First-principles data

Formula	Space group	Case	Theory	Remark	Result
Sn4TiS2Se8	P3m1	v(S)^{0} (site 1 of 2), 45 atoms per supercell	r²SCAN0	-	computed widest gap near the Fermi level 1.640 eV; computed gap between filled and empty levels 1.640 eV
lutetium cobaltite perovskite (100)	-	t_film = 8.1 Å	HSE06	-	computed smallest direct gap 2.704 eV
InAu2La (11-20)	P6_3/mmc	t_film = 12.0 Å	BEEF-vdW	doubtful: it includes the strain energy of another functional's geometry	surface energy 0.79 J/m²
Mo4WTaP6	P1	v(P)^{0} (site 1 of 2), 36 atoms per supercell	PBEsol	-	density of states within about 0.4 eV of the Fermi level 0.505 states/eV per atom
Mn2RaO3	C2/m	F(i)^{0}, 36 atoms per supercell	vdW-DF2	-	computed widest gap near the Fermi level 0.599 eV; computed gap between filled and empty levels 0.599 eV
ordered LiCl0.5Br0.5	P-4m2	v(Br)^{0}, relative to the pure elements, supercell of 32 atoms	HSE06	doubtful: it includes the strain energy of another functional's geometry	defect formation energy 4.38 eV
W3TaS7Te	P3m1	Cl(S) (site 3 of 7), 1 out of 28	r²SCAN+D3(BJ)	-	density of states within about 0.4 eV of the Fermi level 0.264 states/eV per atom
Ti2Si2MoC5	R3m	Sb(Si) (site 2 of 2), 1 out of 8	r2SCAN	-	density of states within about 0.4 eV of the Fermi level 0.301 states/eV per atom